Task: estimate the r²SCAN result for SrRh$_{2}$Si (P6$_{3}$/mmc).
Answer: formation energy -0.77 eV/atom

Q: What does r²SCAN give for Ta$_{3}$W$_{2}$Mo (Cmmm)?
A: The formation energy is -0.13 eV/atom.

Q: What does r²SCAN give for La$_{2}$Sc$_{2}$O (P4/mmm)?
A: The formation energy is -1.28 eV/atom.

Q: What does r²SCAN give for Ca$_{3}$La$_{3}$Pt$_{4}$ (Amm2)?
A: The formation energy is -0.99 eV/atom.

Q: What does r²SCAN give for Y14Ge4O29F5 (P1)?
A: The formation energy is -3.25 eV/atom.

Q: What does r²SCAN give for Zr$_{4}$CoIr (I422)?
A: The formation energy is -0.45 eV/atom.

Q: What does r²SCAN give for KMgAlF$_{6}$ (Imma)?
A: The formation energy is -3.71 eV/atom.

Task: estimate the r2SCAN+rVV10 result for SiBrCl (Cc).
Answer: formation energy -0.92 eV/atom

Q: What does r²SCAN give for Bi$_{2}$CdTcO$_{6}$ (R3)?
A: The formation energy is -1.37 eV/atom.

Task: estimate the r²SCAN result for ScMg$_{2}$Ag$_{6}$ (C2/c).
Answer: formation energy -0.14 eV/atom

Task: estimate the r2SCAN+U result for Na$_{2}$CaNpF$_{8}$ (I$\bar{4}$m2).
Answer: formation energy -3.76 eV/atom

Task: estimate the r²SCAN result for PtAu$_{3}$Ga$_{2}$ (Cmc2$_{1}$).
Answer: formation energy -0.26 eV/atom